Q: What does PBEsol give for monoclinic Cu5NiRh2 (space group C2/m)?
A: The ρ is 10.04 g/cc, the mean nearest-neighbour distance is 2.505 Å, the cell parameter a is 5.297 Å, the unit cell dimension b is 8.539 Å, the lattice constant c is 5.011 Å and the conventional unit cell angle β is 121.8 degrees.

Task: estimate the WC result for orthorhombic Al2Ga3InN6 (space group C222).
Answer: directional harmonic mean hole mass ⟨1/m_h*⟩⁻¹ 0.425 m0

Q: What does r2SCAN+D3(BJ) give for monoclinic ZrHfSeO5 (space group Pm)?
A: The calculated bandgap is 1.20 eV.

Task: estimate the PBEsol result for orthorhombic Sc4O (space group Cmce) (under +3.6% shear between [001] and [010]).
Answer: electronic density of states near the Fermi level (within about 0.2 eV) 1.572 states/eV per atom, energy difference ΔE with respect to the unstrained lattice 2.983 meV atom⁻¹ and shear stress 1.457 GPa